Calculated properties

PET-MAD-S 1.6 (machine-learned potential) gives tetragonal Si2GeC (P-4m2) a volume of 15.0 Å³/atom. DFT (PBE) gives wurtzite indium phosphide(11-20) (P6_3mc) (6.3 Å thick layer) a mean distance to the nearest neighbour of 2.547 Å, a distance between the film's outermost nuclei of 4.615 Å and a shortest distance between two atoms of 2.518 Å.